First-principles data

formula	symmetry	case	functional	remark	result
Y5Ti3N8	R-3m	+1.6% uniaxial strain along [1-100], other dimensions held	DFT-r2SCAN	-	mean NN distance 2.272 angstrom; minimum first-shell distance around Y 2.327 angstrom; largest Y–ligand distance in the first coordination shell 2.443 angstrom
AlCuF4	P-43m	at 4 GPa	DFT-PBEsol	without LO-TO splitting	highest optical phonon frequency at Γ 783 cm^-1
CuNi4Pt3	I4/mmm	-	HISS	-	calculated E_gap 0.00 eV
IrTiHf2O8	C2/m	-3% biaxial strain in the (001) plane	vdW-DF2	-	magnetic moment 0.08 Bohr magnetons per atom
Cd4SSe2Te	P4/mmm	-	WC	-	density of electronic states g(E) within roughly 0.2 eV on either side of the Fermi level 0.241 states/eV per atom
MoPbSe3Te	Pm	-	rev-vdW-DF2	-	E_f -0.17 eV per atom
Nb4Li3NaO12	Im-3m	-	AM05	doubtful: it includes the strain energy of another functional's geometry	E_f -2.40 eV per atom
Pd12Mn3Sc	P4/mmm	-	DFT-r2SCAN	-	magnetic moment 0.91 Bohr magnetons per atom
NiFe2	P-3m1	-3% biaxial strain in the (11-20) plane	EAM (force field)	-	V/N 10.5 Å3/atom
Cd3HgS2Te2	Pmm2	-	LMBJ	-	mh* (harmonic average over directions) 0.359 m_0
CuSr2N2O8	C2/m	-	DFT-r2SCAN	-	maximum local spin moment 0.609 μB
diniobium carbide (Nb2C)	P-3m1	-1% biaxial strain in the (11-20) plane	HSEsol	-	V/N 13.5 Å3/atom
LaAg2SbTe3S	Pm	on the lattice of Na2LaSbTe3S	DFT-r2SCAN	doubtful	mh* (harmonic average over directions) 0.326 m_0
SrTa2As2O11	Cm	-	DFT-r2SCAN	-	electron band mass 0.87 m_0
In3ScN4	Pm-3m	-	DFT-r2SCAN	-	unit cell dimension a 4.630 angstrom; density 7.450 g cm⁻³; mean NN distance 2.315 angstrom
D1a Ni4W	-	-	DFT-PBEsol	-	E_f -0.13 eV per atom